DFT results

Mo ad-cluster of 2 atoms on Co(0001), most stable configuration found, no reaction with the surface by RPBE (remark: the same calculation in r2SCAN+rVV10 missed its lab check) -> binding energy per atom against isolated adatoms (positive if bound) 0.50 eV, energy to detach one atom as an isolated adatom 1.00 eV, energy per atom relative to the bulk metal 1.74 eV, binding energy per atom against free atoms (positive if bound) 3.91 eV
adsorbed gold cluster of 5 atoms on single-layer WSe₂, most stable configuration found, no reaction with the surface by DFT-PBEsol (remark: the same calculation in r2SCAN+rVV10 missed its lab check) -> binding energy per atom against isolated adatoms (positive if bound) 1.29 eV, energy to detach one atom as an isolated adatom 1.38 eV, energy per atom relative to the bulk metal 1.43 eV, binding energy per atom against free atoms (positive if bound) 2.30 eV, energy to split into adsorbed clusters of 3 and 2 atoms 1.58 eV